DFT results

Crystal	Symmetry	System	Method	Remark	Result	experiment
La2Bi4O9	#5	-	r2SCAN	-	hole mass (harmonic mean over directions) 2.066 m_e	-
HfPt2S6	P-31m	-	LDA	-	hole mass (harmonic mean over directions) 0.677 m_e; shear modulus (Hill average) 11.12 GPa; Young's modulus (Hill average) 30.69 GPa; elastic constant C11 117.5 GPa; elastic constant C12 49.52 GPa	-
C10H2Cl2O2S2	#15	-	rVV10	-	hole mass (harmonic mean over directions) 1.578 m_e	-
TlPbSbBr6	#149	-	r2SCAN	-	hole mass (harmonic mean over directions) 0.654 m_e	-
C22H25Br2NO2S2Ge	#2	-	rVV10	-	hole mass (harmonic mean over directions) 3.166 m_e; shear modulus (Hill average) 4.06 GPa; Young's modulus (Hill average) 10.83 GPa; Poisson's ratio (Hill average) 0.333	-
orthorhombic Bi2Se3	#62	applied [010]–[001] shear of +0.75%	PBEsol	doubtful	hole mass (harmonic mean over directions) 0.312 m_e	unstrained Bi2Se3 (R-3m): hole mass = 0.12 m_e
CO2 phase III	-	-	r2SCAN+D3(BJ)	-	hole mass (harmonic mean over directions) 2.705 m_e	-
Ge2Bi2S2Te3	#160	-	OFR2	-	hole mass (harmonic mean over directions) 0.438 m_e	-
C4H12Br4FeAs	#216	under 3 GPa pressure	HSEsol	-	hole mass (harmonic mean over directions) 0.778 m_e; largest spin moment on one atom 3.947 μB	-
WSSe	#187	(0001) in-plane biaxial strain of +1%	rev-vdW-DF2	-	hole mass (harmonic mean over directions) 0.725 m_e; energy relative to the unstrained cell 2.917 meV/atom; mean in-plane stress, positive in tension 2.493 GPa	-
KInMo2O8	#164	-	r2SCAN-L	doubtful	hole mass (harmonic mean over directions) 3.064 m_e	-
ordered Mg0.25Cd0.75Se0.75Te0.25	#38	-	BLYP	-	hole mass (harmonic mean over directions) 0.200 m_e	-
stannite Cu2CdSiTe4	I-42m	+2.4% biaxial strain in the (110) plane	r2SCAN	-	hole mass (harmonic mean over directions) 0.194 m_e; energy relative to the unstrained cell 9.486 meV/atom; mean in-plane stress, positive in tension 2.258 GPa	-
ordered ZnSnP1.5Sb0.5	#5	-	PBEsol	doubtful: the gap is so narrow that the bands may be inverted	hole mass (harmonic mean over directions) 0.077 m_e	-
NaLiGeTeO6	#146	-	PBEsol	doubtful	hole mass (harmonic mean over directions) 4.829 m_e	-
CdBH5	#15	(001) in-plane biaxial strain of -0.5%	PBEsol	-	hole mass (harmonic mean over directions) 0.786 m_e; energy relative to the unstrained cell 0.197 meV/atom; mean in-plane stress, positive in tension -0.201 GPa	-